Simulation summary

We ran r²SCAN+rVV10 on a rearranged form of amorphous SiO2 with OH, after adsorbing 2.8 HCl per nm² (1.45 nm² cell) (remark: a rebuilt layer, which a real surface needn't reach; one patch of a glass that a learned potential made) and found that its shift of the vacuum level from the unmodified surface (against the potential deep in the slab) is 0.72 eV.